First-principles data

Calculations on MeSH adsorbed on bare monoclinic HfO2(-111) (coverage 0.76 per nm², reacted: split into CH3S (on Hf) and H (on O), 1 S-H bond opened) with RPBE-D3//r²SCAN+rVV10 (remark: not checked against measurements; other products may be lower) yield a reactive adsorption energy from the gas (negative if exothermic) of -1.19 eV.
With r²SCAN+rVV10, we obtain for an M-phase (P21/c) Hf0.5Zr0.5O2 (011) film with 8 layers of metal ions and vacuum on both sides (alternating Hf and Zr planes, 3 NH3 adsorbed per 38 Å² cell on each surface) (remark: not checked against measurements; sensitive to the arrangement of H; the k-mesh can miss a band edge) an ionisation energy (face with the higher vacuum level) of 4.27 eV, an ionisation energy (face with the lower vacuum level) of 4.21 eV, an electron affinity (face with the higher vacuum level) of 0.76 eV, an electron affinity (face with the lower vacuum level) of 0.70 eV and a computed band gap (counting any surface states) of 3.5 eV.
With optB88-vdW//rev-vdW-DF2, we obtain for Cl adatom on Cl-precovered (9.2 per nm²), Si-terminated TaSi2(10-12) (A = 1.53 nm²) (remark: the same calculation in rev-vdW-DF2 missed its lab check on clean surfaces; the surface itself rearranges; the layer rearranges into a higher form than its reference, and a lower one may exist; an adsorbed state may be short-lived; the layer has a lower arrangement that the search missed; may include a further rebuilding of the surface; the layer is metastable) an adsorption energy (negative if bound) of -2.48 eV and a change in adsorption energy from the clean surface (positive if weaker) of 1.08 eV.
Calculations on Zn solute at the Σ = 27 (115)[1-10] symmetrical tilt boundary in face-centred cubic Cu (sitting substitutionally on Cu positions, solute excess counted as 1.0 solute atoms per nm²) with PBEsol + Landauer transport (remark: the same calculation in r2SCAN missed its lab check on pure metals' clean boundaries; may depend on the cell's size; may not be converged; the boundary changed form in its last relaxation) yield a specific resistance added to the clean boundary's of -0.001 fΩ m², a specific resistance of 0.120 fΩ m², a mean electron reflection probability of 12.0 % and a Landauer conductance per area of 0.9970 ×10¹⁵ S/m².
With rev-vdW-DF2, we obtain for an ordered monolayer of the thiol C12H23F3S (R-SH → RS* + ½ H2, R = 12,12,12-trifluorododecyl) on bare Ag(111) (remark: this kind of calculation missed its lab check; without the metal adatoms that real thiolates bind) a packing density with the lowest energy per molecule (out of 3.47, 3.97 and 4.63) of 3.47 molecules/nm².
With rev-vdW-DF2//r²SCAN+rVV10, we obtain for the reaction O-Ta(NtBu)(NEt2)2* + H2O → O-Ta(NtBu)(NEt2)(OH)* + HNEt2 (co-reactant's ligand exchange; following O-H* + Ta(NtBu)(NEt2)3 → O-Ta(NtBu)(NEt2)2* + HNEt2; the grafted Ta is bonded to one O of the surface) on amorphous Ta2O5 with 4.7×10¹⁴ OH/cm² (surface supercell of 1.27 nm²) (remark: not checked against measurements; one patch of a glass that a learned potential made; the starting surface has a lower form) an adsorption energy before reaction (negative if bound) of -0.69 eV, a reaction energy (from the separated reactants to the separated products) of -0.38 eV, a reaction energy (from the separated reactants to the adsorbed products, before desorption) of -1.11 eV and a desorption energy of the gaseous product of 0.73 eV.
With hybrid DFT (HSE06), we obtain for F_i–Cl_O in baddeleyite (zirconia) (charge -1, spin 1/2, on the O site with 3 Zr at a mean 2.09 Å, about C1 symmetry, nucleus: F with 3 Zr at 2.14 to 2.56 Å and 1 O at 2.29 Å, part of the defect, 3.37 Å from the atom with the most spin) (remark: in a test radical the isotropic part was over 25% off the all-electron value) an isotropic ¹⁹F hyperfine coupling a of 18.8 MHz and an axial ¹⁹F hyperfine coupling b (A∥ = a + 2b) of 5.41 MHz.
Calculations on Ag_Sb in tellurantimony (antimony telluride) with DD-RSH-CAM (remark: a further charge may be stable; this method missed its lab check) yield a highest stable charge of 0.00 e and a lowest stable charge of -2 e.
Calculations on an interstitial Ir atom in a-SiO2 with an OH:Si ratio of 1:6 (charge q = +3, EF − E_VBM = Eg/2, mean of the per-cell minimum-energy sites) with HSE06 on r²SCAN geometries (remark: not checked against measurements; the glass is a bond-switching model) yield a solution energy (against a free Ir atom) of 3.07 eV.
Calculations on gaseous SiMe2(vinyl) (name: dimethyl(vinyl)silicon) with binary-encounter-Bethe (BEB) theory on Hartree-Fock orbitals with an ωB97M-V threshold (remark: this method missed its lab check) yield a peak total electron-impact ionization cross section of 14.3 Å².
With r²SCAN+rVV10, we obtain for the reaction Ge-O + CH3OH → Ge-OCH3 + H-O of one molecule with one Ge-O bond in GeO2 glass (at the TS for cleavage of one typical Ge–O bond (length 1.76 Å, Ge–O–Ge angle 126°, Ge center bound to 4 O, departing O to 2 Ge)) (remark: a learned potential made the glass; the attacked bond doesn't fully break) an imaginary wavenumber with the rest of the glass held still of 1168 cm-1, a distance from the attacked Ge to the leaving O of 1.95 Å, a distance from the attacked Ge to the molecule's O of 1.88 Å, a distance from the molecule's O to the transferred H of 1.24 Å and a distance from the leaving O to the transferred H of 1.23 Å.
Calculations on zinc blende ZnS with Cd on 8.33% of the cation sites (stress-free, one quasi-random Zn44Cd4S48 cell) with DFT (PBEsol) (remark: not checked against measurements) yield an energy relative to the wurtzite phase of -5.2 meV per formula unit.
With HSE06 on r²SCAN geometries, we obtain for a Zn atom (bonded to 4 O; 3.69 Å from the defect) at an O vacancy holding one H (charge +1; as H on metal; the missing O was bonded to 1 In and 3 Zn; nearest metals Zn at 2.0 Å, Zn at 2.2 Å, In at 2.6 Å, Zn at 2.7 Å and Zn at 3.2 Å) in amorphous In-Zn oxide (In:Zn = 1:5) (remark: such values missed their lab check; a learned potential made the glass) a quadrupole coupling C_Q of ⁶⁷Zn of 19.8 MHz.
With harmonic transition-state theory on RPBE//rev-vdW-DF2, we obtain for cleavage of a bond to H in BH2N(C(CH3)(NCH3))(CH3)* forming BHN(C(CH3)(NCH3))(CH3)* and H* on cobalt (0001) (remark: a lower, chelated state may have been missed) a log10 of the forward rate constant in s⁻¹ (200 °C) of 7.4, a log10 of the forward rate constant in s⁻¹ (300 °C) of 8.4 and a log10 of the forward rate constant in s⁻¹ (400 °C) of 9.1.
With HISS, we obtain for an O vacancy near the interface of HfO2/SiO2 on Si(001) (model 2) (0.3 Å deep in a-HfO2, measured from interface 3, the 2nd SiO2/HfO2 interface, 3-fold Hf-coordinated site) (remark: one site in one model; shallow levels aren't counted; the defect moves or rebonds away from this site; a lower structure may be missing) a stable charge across the gap of Si of 2 e.
Calculations on one impact of a neutral 5 eV Cl atom on Si(100)-(2×1):Br with one Br per dimer Si atom (along the normal, straight-in line passing 0.93 Å from Br (z = +2.1 Å) and 0.70 Å from Si (z = 0), z from the top, slab at 0 K) with r²SCAN molecular dynamics (remark: one trajectory, not a mean) yield a kinetic energy of the atoms that stay (at the run's end, after 483 fs) of 1.37 eV, a gain in potential energy (at the run's end, after 483 fs) of 1.58 eV and an energy carried off by the damping that stands for the surrounding solid (at the run's end, after 483 fs) of 0.71 eV.
With TASK, we obtain for an O vacancy near the amorphous SiO2/β-Ga2O3(-201) interface (site with 3 Ga nearest neighbours, 0.9 Å into β-Ga2O3 from interface 2) (remark: one site in one model; a metastable level in HSE06; not converged with the cell's size; the same calculation in HSE06 missed its lab check) a transition level above valence band of β-Ga2O3 (+2/+1) of 2.15 eV.
Calculations on Hf_Al in wurtzite aluminum nitride [#186] (charge 0, spin 1/2, about Cs symmetry, nucleus: Hf with 5 N at 2.02 to 2.94 Å, part of the defect and with the most spin) with r²SCAN on HSE06 geometries yield a net spin on the atom (in its Voronoi cell) of 0.318 electrons.
Calculations on gaseous Zr(CH3O)3Cl with ωB97X-D3(BJ) yield a dipole moment of 3.90 D.
Calculations on B on Si's site with added H near the interface of nitrided SiO2 on 4H-SiC(11-20) (1.9 Å into the 4H-SiC from interface 1) with HISS (remark: one site in one model; one charge is only metastable; the same calculation in HSE06 missed its lab check) yield a transition level above valence band of 4H-SiC (+2/+1) of -0.32 eV and a transition level above valence band of 4H-SiC (0/-1) of 4.10 eV.
With PW6B95-D3(BJ)//ωB97X-D3(BJ), we obtain for the gas-phase silylation Mo((CH3)3CN)2Cl2 + Si2H6 → Mo((CH3)3CN)2(SiH3)Cl + SiH3Cl (remark: not checked against measurements) an activation enthalpy at 298 K (from separated reactants, singlet path) of 101.0 kJ/mol.
With DFT (r2SCAN), we obtain for C migration by the interstitial mechanism in NbSi2 [P6222] (at the highest saddle for diffusion within the (001) plane, C next to 2 Si and 1 Nb) a shortest C-Si distance of 1.77 Å, a shortest C-Nb distance of 2.24 Å, a distance of C from the nearest ideal Si site of 1.32 Å and a length of C's hop of 1.99 Å.
Calculations on the reaction Al(CH3)2Cl* → Al(CH3)Cl* + CH3* on Al/Rh-terminated RhAl(110) precovered with 7.9 CH3 per nm² (1.01 nm² cell) with RPBE//rev-vdW-DF2 (remark: it binds differently on the clean surface) yield an energy of the transition state less that on the clean surface, both relative to the gas of 4.47 eV.
With detailed balance with unit sticking on rev-vdW-DF2, we obtain for CO2 adsorbed on the Al-terminated NiAl(100) surface (remark: this method missed its lab check on binding energies) a log10 of the desorption rate constant in s⁻¹ (200 °C) of -5.8, a log10 of the desorption rate constant in s⁻¹ (300 °C) of -1.9 and a log10 of the desorption rate constant in s⁻¹ (400 °C) of 0.8.
Calculations on atomic F adsorbed on Al-terminated Al3Ti(110) precovered with 10.7 C per nm² (1.4 nm² cell) with optB88-vdW//rev-vdW-DF2 (remark: the same calculation in rev-vdW-DF2 missed its lab check on clean surfaces; the surface itself rearranges; the layer rearranges into a lower form than its reference; the layer has a lower arrangement that the search missed; may include a further rebuilding of the surface) yield an adsorption energy (negative if bound) of -6.41 eV.
With HSE06 band edges on the r²SCAN+rVV10 line-up, we obtain for a shorted capacitor of polar (Pca21) Hf0.5Zr0.5O2 (001) between Ti-ended TiN(111) electrodes (8 cation planes thick, ordered alloy, rock-salt TiN strained to fit the film, single domain, polarization counted from cubic fluorite, with Si in place of all the outermost cations at its top interface, polarized away from the top interface) (remark: this method missed its lab check; an interface reacted; the film became distorted at an interface) an electron barrier (interface that the polarization points away from) of 1.96 eV, an electron barrier (interface that the polarization points toward) of 0.75 eV, a hole barrier (interface that the polarization points away from) of 3.81 eV and a hole barrier (interface that the polarization points toward) of 5.02 eV.
Calculations on Nb_Be in wurtzite beryllium oxide [#186] with hybrid DFT (HSE06) yield a distance from the Nb atom to its nearest neighbour, O (charge 0) of 2.03 Å, a displacement of the Nb atom from the lattice site (charge 0) of 0.25 Å, a distance from the Nb atom to its nearest neighbour, O (charge -1) of 2.03 Å, a displacement of the Nb atom from the lattice site (charge -1) of 0.46 Å, a distance from the Nb atom to its nearest neighbour, O (charge -2) of 2.01 Å and a displacement of the Nb atom from the lattice site (charge -2) of 0.61 Å.
With ωB97M-V//ωB97X-D3(BJ), we obtain for gaseous CoCp(NCMe) (name: (acetonitrile)(cyclopentadienyl)cobalt) (remark: not checked against measurements; a ground state's spin is unsure) a vertical ionization energy of 6.97 eV and an adiabatic ionization energy (the cation is rearranged) of 5.72 eV.
With RPBE at r²SCAN's lattice, we obtain for a vanadium atom occupying a Si lattice site neighboring a Mg atom occupying a Si lattice site in 4H-silicon carbide (4H polytype, charge +1, Cs symmetry, local vibrational mode: the 2nd highest of 4, mostly of atoms other than the defect's Mg, in a phonon gap) (remark: its lab check passed, but had no case like this) a harmonic wavenumber of 655 cm-1.
Calculations on Cu substituted for Si at the coincidence interface of tetragonal MoSi2(110) and the Ti(0001) surface (one impurity atom per 0.71 nm², near-coincidence match of 4:9 surface cells, in-plane rotation 0.1°, misfit accommodated by straining the titanium 2.8% and 2.5%) with DFT (r2SCAN) (remark: this method missed its lab check; an idealized interface, with no sites tried inside the Ti; a lower structure may exist; a lower, rearranged form isn't counted; the conductor would break within itself first) yield a Rice-Wang change in the work of separation per solute atom (negative if embrittling) (solute on the MoSi2 fracture surface) of -0.96 eV and a change in the work of separation per area (solute on the MoSi2 fracture surface) of -0.22 J/m².
Calculations on a single He atom inserted into amorphous WSi2 (in one cell, at the most stable site, with nearby atoms Si 2.55, Si 2.64, Si 2.68, Si 2.69, Si 2.71, Si 2.73, Si 2.75, W 2.96, W 3.39, W 3.41, W 3.44, W 3.45, W 3.55, W 3.61, W 3.76 Å away, without zero-point energy) with DFT (r2SCAN) (remark: not checked against measurements; a most stable site has a host atom moved to another place, and a lower one may have been missed; a learned potential made the glass) yield a solution energy at the most stable site (per atom, from He gas) of 1.03 eV.
Calculations on the reaction Ir(CH2CHCHCH2)(Cp)* → Ir(cyclo[CCHCHCHCH])(CH2CHCHCH2)* + H* on Ir(100) with harmonic transition-state theory on r²SCAN+rVV10//rev-vdW-DF2 (remark: the same calculation in rev-vdW-DF2 missed its lab check on barriers; an adsorbate's ring lies on the surface, and has nearly left its metal) yield a log10 of the backward rate constant in s⁻¹ (300 °C, per site at unit coverages) of -32.9.